Calculated properties

- WMoCl4 (space group Cm): r2SCAN+U+rVV10 average volume per atom 23.5 Å^3/atom